a Hf<sub>4</sub>SbAsP<sub>2</sub>(11-20) slab (P-6m2) (5.6 Å thick) was studied in DFT-HSE06, where its electron work function equals 4.00 eV. Within SCAN+rVV10, the neutral phosphorus vacancy (site 3 of 4) in AlIn<sub>5</sub>P<sub>6</sub> (Pmm2) (supercell size: 24 atoms) (remark: doubtful: the moment doesn't fit the electron count, so bands are partly filled on this k-mesh) is found to have a total spin moment per cell of 0.889 μ_B and a maximum local spin moment of 0.097 μ_B. GaInCu<sub>2</sub>Pt<sub>4</sub> (I4/mmm) was studied in SCAN, where its near-Fermi-level density of states (DOS, window half-width ≈ 0.4 eV) equals 0.244 states/eV per atom. Within DFT-HSE06, an AlIn<sub>4</sub>N<sub>3</sub>P<sub>2</sub>(11-20) slab (R3m) (7.3 Å thick) (remark: doubtful: it includes the strain energy of another functional's geometry) is found to have a specific surface energy of 0.36 J m-2.